Calculated properties

YRuRhSi2 (I-4m2); r2SCAN meta-GGA (remark: metallic, and in good metals electrons carry most of the heat); K/G: 1.64; P-wave velocity VP: 6.49 km s⁻¹; transverse acoustic velocity: 3.76 km s⁻¹; Debye-averaged speed of sound: 4.18 km s⁻¹; Debye characteristic temperature: 489 K; minimum lattice thermal conductivity: 1.2 W/(m K)
β-K2SO4-type barium orthosilicate; r2SCAN meta-GGA; K/G: 2.12; P-wave velocity VP: 4.90 km s⁻¹; transverse acoustic velocity: 2.63 km s⁻¹; Debye-averaged speed of sound: 2.94 km s⁻¹; Debye characteristic temperature: 348 K; minimum lattice thermal conductivity: 0.89 W/(m K)
LaBi2O4I (P4/mmm); r2SCAN meta-GGA; K/G: 1.88; P-wave velocity VP: 3.79 km s⁻¹; transverse acoustic velocity: 2.11 km s⁻¹; Debye-averaged speed of sound: 2.35 km s⁻¹; Debye characteristic temperature: 259 K; minimum lattice thermal conductivity: 0.61 W/(m K)
CaLaY2Ru (P4/mmm); r2SCAN meta-GGA (remark: metallic, and in good metals electrons carry most of the heat); K/G: 2.16; P-wave velocity VP: 3.93 km s⁻¹; transverse acoustic velocity: 2.11 km s⁻¹; Debye-averaged speed of sound: 2.35 km s⁻¹; Debye characteristic temperature: 217 K; minimum lattice thermal conductivity: 0.43 W/(m K)